{"compound": "amorphous In-Zn oxide (In:Zn = 1:2)", "system": "Zn atom (bonded to 4 O; 3.04 Å from the defect) at an O vacancy holding two H (charge 0; as two H on metals; the missing O was bonded to 2 In and 2 Zn; nearest metals In at 2.1 Å, Zn at 2.2 Å, Zn at 2.4 Å, In at 2.8 Å and Zn at 3.0 Å)", "method": "HSE06 on r2SCAN geometries", "remark": "such values missed their lab check; a learned potential made the glass; includes a lasting rearrangement of the glass; the sign means little, as η is near 1", "quadrupole coupling C_Q of ⁶⁷Zn [MHz]": -16.7}
{"compound": "amorphous gallium zinc oxide with an atomic Ga:Zn ratio of 1:5", "system": "Zn atom (bonded to 4 O and 1 H; to 4 O without the defect; 2.04 Å from the defect) at an O vacancy holding two H (charge 0; as two H on metals; the missing O was bonded to 1 Ga and 3 Zn; nearest metals Zn at 1.6 Å, Ga at 2.0 Å, Zn at 2.2 Å, Zn at 2.3 Å and Ga at 3.3 Å)", "method": "r²SCAN", "remark": "such values missed their lab check; a learned potential made the glass", "quadrupole coupling C_Q of ⁶⁷Zn [MHz]": 23.3, "field-gradient asymmetry η": 0.82}
{"compound": "amorphous gallium zinc oxide with an atomic Ga:Zn ratio of 1:2", "system": "Zn atom (bonded to 4 O; 3.58 Å from the defect) at an O vacancy (charge +2; the missing O was bonded to 1 Ga and 3 Zn; nearest metals Zn at 2.3 Å, Zn at 2.8 Å, Zn at 3.3 Å, Zn at 3.3 Å and Zn at 3.6 Å)", "method": "LAK on r2SCAN geometries", "remark": "such values missed their lab check; a learned potential made the glass; includes a lasting rearrangement of the glass", "quadrupole coupling C_Q of ⁶⁷Zn [MHz]": 37.3}
{"compound": "amorphous gallium zinc oxide with an atomic Ga:Zn ratio of 1:1", "system": "Zn atom (bonded to 3 O; to 4 O without the defect; 1.72 Å from the defect) at an O vacancy (charge 0; the missing O was bonded to 1 Ga and 2 Zn; nearest metals Ga at 1.5 Å, Zn at 1.6 Å, Zn at 1.7 Å, Zn at 3.5 Å and Zn at 3.6 Å)", "method": "r²SCAN", "remark": "such values missed their lab check; a learned potential made the glass", "quadrupole coupling C_Q of ⁶⁷Zn [MHz]": -15.0, "field-gradient asymmetry η": 0.79}
{"compound": "amorphous gallium zinc oxide with an atomic Ga:Zn ratio of 2:1", "system": "Zn atom (bonded to 4 O; 3.41 Å from the defect) at an O vacancy holding one H (charge +1; as H on metal; the missing O was bonded to 2 Ga and 1 Zn; nearest metals Ga at 1.7 Å, Zn at 2.0 Å, Ga at 2.5 Å, Zn at 2.9 Å and Ga at 3.1 Å)", "method": "r²SCAN", "remark": "such values missed their lab check; a learned potential made the glass; includes a lasting rearrangement of the glass", "quadrupole coupling C_Q of ⁶⁷Zn [MHz]": -21.0, "field-gradient asymmetry η": 0.46}
{"compound": "amorphous Ga-Zn oxide (Ga:Zn = 5:1)", "system": "Zn atom (bonded to 3 O; to 4 O without the defect; 2.59 Å from the defect) at an O vacancy (charge 0; the missing O was bonded to 2 Ga and 1 Zn; nearest metals Ga at 1.6 Å, Ga at 1.7 Å, Zn at 2.6 Å, Ga at 3.0 Å and Ga at 3.3 Å)", "method": "r²SCAN", "remark": "such values missed their lab check; a learned potential made the glass", "quadrupole coupling C_Q of ⁶⁷Zn [MHz]": 42.3, "field-gradient asymmetry η": 0.77}
{"compound": "amorphous oxide with a metal composition of In:Ga:Zn = 2:1:3", "system": "Zn atom (bonded to 4 O; 3.84 Å from the defect) at an O vacancy holding one H (charge -1; as H on metal; the missing O was bonded to 3 In and 1 Zn; nearest metals In at 2.0 Å, Zn at 2.4 Å, In at 2.4 Å, In at 2.5 Å and Zn at 2.9 Å)", "method": "LAK on r2SCAN geometries", "remark": "such values missed their lab check; a learned potential made the glass; metals trap two of the electrons, and in HSE06 such forms are almost never as stable as charge +1; includes a lasting rearrangement of the glass", "quadrupole coupling C_Q of ⁶⁷Zn [MHz]": 46.3}
{"compound": "amorphous In-Zn oxide (In:Zn = 1:5)", "system": "Zn atom (bonded to 4 O; 3.24 Å from the defect) at an O vacancy holding one H (charge +1; as H on metal; the missing O was bonded to 4 Zn; nearest metals Zn at 1.9 Å, Zn at 2.0 Å, Zn at 2.0 Å, Zn at 2.6 Å and In at 3.0 Å)", "method": "HSE06 on r2SCAN geometries", "remark": "such values missed their lab check; a learned potential made the glass; the sign means little, as η is near 1", "quadrupole coupling C_Q of ⁶⁷Zn [MHz]": -16.3}
{"compound": "amorphous oxide with a metal composition of In:Ga:Zn = 3:2:1", "system": "Zn atom (bonded to 4 O at 1.93 to 2.02 Å) (the higher in coupling of 2 such), defect-free quenched configuration #7", "method": "HSE06 on r2SCAN geometries", "remark": "such values missed their lab check; a learned potential made the glass", "quadrupole coupling C_Q of ⁶⁷Zn [MHz]": 25.5}
{"compound": "amorphous indium zinc oxide with an atomic In:Zn ratio of 2:1", "system": "Zn atom (bonded to 4 O; 2.19 Å from the defect) at an O vacancy holding two H (charge +2; as one H on metal and a hydroxyl; the missing O was bonded to 2 In and 2 Zn; nearest metals Zn at 2.2 Å, In at 2.2 Å, Zn at 2.3 Å, In at 2.6 Å and In at 2.9 Å)", "method": "HSE06 on r2SCAN geometries", "remark": "such values missed their lab check; a learned potential made the glass; includes a lasting rearrangement of the glass", "quadrupole coupling C_Q of ⁶⁷Zn [MHz]": 22.6}
{"compound": "amorphous oxide with a metal composition of In:Ga:Zn = 1:1:2", "system": "Zn atom (bonded to 4 O; 2.96 Å from the defect) at interstitial H (charge +1; as a hydroxyl; nearest metals Zn at 2.4 Å, In at 2.6 Å, In at 2.7 Å, Zn at 2.9 Å and Zn at 3.0 Å)", "method": "LAK on r2SCAN geometries", "remark": "such values missed their lab check; a learned potential made the glass", "quadrupole coupling C_Q of ⁶⁷Zn [MHz]": 41.3}
{"compound": "amorphous In-Ga-Zn oxide (In:Ga:Zn = 1:3:2)", "system": "Zn atom (bonded to 4 O; 3.52 Å from the defect) at an O vacancy holding one H (charge +1; as H on metal; the missing O was bonded to 2 In and 1 Ga; nearest metals In at 1.9 Å, In at 2.1 Å, Ga at 2.8 Å, Zn at 3.3 Å and Ga at 3.4 Å)", "method": "LAK on r2SCAN geometries", "remark": "such values missed their lab check; a learned potential made the glass", "quadrupole coupling C_Q of ⁶⁷Zn [MHz]": 24.0}